Simulation summary

At the RPBE level, orthorhombic Ru<sub>3</sub>Pt [Imm2, #44] (+2.25% (001) biaxial strain, out-of-plane dimension fixed) shows an average DOS within approximately ±0.2 eV of the Fermi level of 1.208 states/eV per atom and a Fermi velocity averaged over the Fermi surface of 3.582 10⁵ m/s.